Calculated properties

| Compound | Space group | Functional | Remark | Highest optical phonon frequency at Γ [1/cm] |
|---|---|---|---|---|
| ScSi$_{2}$V | Pmn2$_{1}$ | PET-OMat-S (machine-learned potential) | without LO-TO splitting | 419 |